Computed values

* NiPdTe<sub>2</sub>Se<sub>2</sub> [Pm, no. 6]: r2SCAN+rVV10 volume per atom 21 Å³ per atom
* Tl3TaO4 [Imm2]: r²SCAN G 12 GPa, E 31 GPa